Calculated properties

a-Ga₂O₃, Ga atom (bonded to 5 O; 3.68 Å from the defect) at an O vacancy (charge 0; the missing O was bonded to 3 Ga; nearest metals Ga at 1.5 Å, Ga at 1.6 Å, Ga at 2.5 Å, Ga at 3.3 Å and Ga at 3.3 Å); HSE06 on r²SCAN geometries (remark: such values missed their lab check; a learned potential made the glass); quadrupole coupling C_Q of ⁷¹Ga: -21.3 MHz
amorphous InGaZnO4 of low density (4.75 g/cm³), Ga atom (bonded to 4 O; 2.39 Å from the defect) at interstitial H (charge -1; as a hydroxyl; nearest metals Ga at 2.4 Å, In at 2.5 Å, In at 2.6 Å, In at 2.8 Å and Ga at 3.0 Å); r2SCAN meta-GGA (remark: such values missed their lab check; a learned potential made the glass; it may ionize in a larger cell; metals trap two of the electrons, and in HSE06 such forms are almost never as stable as charge +1; the sign means little, as η is near 1); quadrupole coupling C_Q of ⁷¹Ga: -12.2 MHz; field-gradient asymmetry η: 0.99
non-crystalline In–Ga–Zn oxide with [In]:[Ga]:[Zn] = 3:1:1, Ga atom (bonded to 5 O at 1.83 to 2.27 Å), pristine structure from quench run 1; r2SCAN meta-GGA (remark: such values missed their lab check; a learned potential made the glass); quadrupole coupling C_Q of ⁷¹Ga: 24.3 MHz; field-gradient asymmetry η: 0.84
non-crystalline In–Ga–Zn oxide with [In]:[Ga]:[Zn] = 2:2:1, Ga atom (bonded to 4 O at 1.80 to 1.86 Å) (the higher in coupling of 2 such), pristine structure from quench run 2; LAK on r²SCAN geometries (remark: such values missed their lab check; a learned potential made the glass); quadrupole coupling C_Q of ⁷¹Ga: 19.9 MHz
non-crystalline In–Ga–Zn oxide with [In]:[Ga]:[Zn] = 1:1:4, Ga atom (neighbours O at 1.84, 1.88 and 1.93 Å; H at 1.59 Å; nearest metal Zn at 3.02 Å; 1.59 Å from the defect) at interstitial H (charge -1; as H on metal; nearest metals Ga at 1.6 Å, In at 2.2 Å, Zn at 2.5 Å, In at 3.4 Å and Ga at 3.5 Å); LAK on r²SCAN geometries (remark: such values missed their lab check; a learned potential made the glass; usually not the lowest form at this charge; includes a lasting rearrangement of the glass); quadrupole coupling C_Q of ⁷¹Ga: 28.9 MHz; field-gradient asymmetry η: 0.66
non-crystalline In–Ga–Zn oxide with [In]:[Ga]:[Zn] = 2:1:2, Ga atom (bonded to 4 O; 2.65 Å from the defect) at interstitial H (charge +1; as a hydroxyl; nearest metals Ga at 2.3 Å, Zn at 2.5 Å, In at 2.5 Å, Ga at 2.6 Å and Zn at 2.9 Å); LAK on r²SCAN geometries (remark: such values missed their lab check; a learned potential made the glass); quadrupole coupling C_Q of ⁷¹Ga: 17.8 MHz
non-crystalline In–Ga–Zn oxide with [In]:[Ga]:[Zn] = 2:3:1, Ga atom (with a share of the trapped electrons; neighbours O at 1.87, 1.88 and 1.99 Å; nearest metal Ga at 2.65 Å; 2.61 Å from the defect) at an O vacancy holding one H (charge -1; as H on metal; the missing O was bonded to 1 In and 2 Ga; nearest metals Ga at 2.0 Å, In at 2.1 Å, Ga at 2.2 Å, Ga at 2.6 Å and Ga at 3.4 Å); HSE06 on r²SCAN geometries (remark: such values missed their lab check; a learned potential made the glass; it may ionize in a larger cell; metals trap two of the electrons, and in HSE06 such forms are almost never as stable as charge +1); quadrupole coupling C_Q of ⁷¹Ga: 23.0 MHz; field-gradient asymmetry η: 0.78
amorphous Ga-Zn oxide (Ga:Zn = 5:1), Ga atom (bonded to 4 O; 3.97 Å from the defect) at an O vacancy holding two H (charge +2; as one H on metal and a hydroxyl; the missing O was bonded to 3 Ga; nearest metals Ga at 1.8 Å, Ga at 1.9 Å, Ga at 2.2 Å, Ga at 3.4 Å and Ga at 3.7 Å); LAK on r²SCAN geometries (remark: such values missed their lab check; a learned potential made the glass); quadrupole coupling C_Q of ⁷¹Ga: -15.3 MHz
In-Ga-O in the amorphous phase (In:Ga at. ratio 1:2), Ga atom (with a share of the trapped electrons; neighbours O at 1.88, 1.88 and 1.92 Å; nearest metal In at 2.68 Å; 1.49 Å from the defect) at an O vacancy (charge 0; the missing O was bonded to 2 In and 2 Ga; nearest metals Ga at 1.5 Å, In at 1.9 Å, In at 2.3 Å, Ga at 2.5 Å and Ga at 3.4 Å); r2SCAN meta-GGA (remark: such values missed their lab check; a learned potential made the glass; the sign means little, as η is near 1); quadrupole coupling C_Q of ⁷¹Ga: 15.8 MHz; field-gradient asymmetry η: 0.92
non-crystalline In–Ga–Zn oxide with [In]:[Ga]:[Zn] = 2:1:1, Ga atom (bonded to 4 O; 2.35 Å from the defect) at interstitial H (charge +1; as a hydroxyl; nearest metals Ga at 2.3 Å, In at 2.4 Å, Ga at 2.5 Å, Ga at 2.8 Å and In at 3.0 Å); r2SCAN meta-GGA (remark: such values missed their lab check; a learned potential made the glass); quadrupole coupling C_Q of ⁷¹Ga: -14.9 MHz; field-gradient asymmetry η: 0.60
Ga-Zn-O in the amorphous phase (Ga:Zn at. ratio 2:1), Ga atom (bonded to 4 O at 1.80 to 1.90 Å), pristine structure from quench run 2; LAK on r²SCAN geometries (remark: such values missed their lab check; a learned potential made the glass); quadrupole coupling C_Q of ⁷¹Ga: -16.1 MHz
non-crystalline In–Ga–Zn oxide with [In]:[Ga]:[Zn] = 3:1:2, Ga atom (bonded to 4 O; 3.09 Å from the defect) at an O vacancy (charge +2; the missing O was bonded to 2 In and 1 Ga; nearest metals In at 2.2 Å, In at 2.5 Å, Ga at 3.0 Å, Ga at 3.1 Å and In at 3.3 Å); r2SCAN meta-GGA (remark: such values missed their lab check; a learned potential made the glass; includes a lasting rearrangement of the glass); quadrupole coupling C_Q of ⁷¹Ga: 10.5 MHz; field-gradient asymmetry η: 0.61
non-crystalline In–Ga–Zn oxide with [In]:[Ga]:[Zn] = 4:2:3, Ga atom (bonded to 4 O; 3.58 Å from the defect) at an O vacancy holding two H (charge +2; as one H on metal and a hydroxyl; the missing O was bonded to 3 In; nearest metals In at 2.1 Å, In at 2.5 Å, Zn at 2.8 Å, In at 2.9 Å and Zn at 3.4 Å); LAK on r²SCAN geometries (remark: such values missed their lab check; a learned potential made the glass); quadrupole coupling C_Q of ⁷¹Ga: 15.9 MHz
non-crystalline In–Ga–Zn oxide with [In]:[Ga]:[Zn] = 1:1:2, Ga atom (bonded to 4 O; 3.26 Å from the defect) at interstitial H (charge -1; as H on metal; nearest metals Zn at 1.7 Å, In at 1.9 Å, Zn at 3.2 Å, Ga at 3.3 Å and Ga at 3.3 Å); LAK on r²SCAN geometries (remark: such values missed their lab check; a learned potential made the glass; usually not the lowest form at this charge; the sign means little, as η is near 1); quadrupole coupling C_Q of ⁷¹Ga: 14.0 MHz
amorphous In-Ga-Zn oxide (In:Ga:Zn = 1:3:6), Ga atom (with a share of the trapped electrons; neighbours O at 1.97, 1.97 and 1.98 Å; H at 1.88 Å; nearest metal Zn at 2.37 Å; 1.82 Å from the defect) at an O vacancy holding one H (charge -1; as H on metal; the missing O was bonded to 2 Ga and 1 Zn; nearest metals Ga at 1.8 Å, Zn at 2.0 Å, Ga at 2.4 Å, Zn at 2.5 Å and Zn at 3.1 Å); r2SCAN meta-GGA (remark: such values missed their lab check; a learned potential made the glass; it may ionize in a larger cell; metals trap two of the electrons, and in HSE06 such forms are almost never as stable as charge +1); quadrupole coupling C_Q of ⁷¹Ga: -19.0 MHz; field-gradient asymmetry η: 0.19
non-crystalline In–Ga–Zn oxide with [In]:[Ga]:[Zn] = 1:2:1, Ga atom (with a share of the trapped electrons; neighbours O at 1.83, 1.89 and 1.91 Å; nearest metal In at 2.92 Å; 1.68 Å from the defect) at an O vacancy (charge 0; the missing O was bonded to 1 In and 2 Ga; nearest metals In at 1.6 Å, Ga at 1.7 Å, Ga at 2.9 Å, In at 3.1 Å and Zn at 3.4 Å); LAK on r²SCAN geometries (remark: such values missed their lab check; a learned potential made the glass; includes a lasting rearrangement of the glass); quadrupole coupling C_Q of ⁷¹Ga: 20.4 MHz; field-gradient asymmetry η: 0.62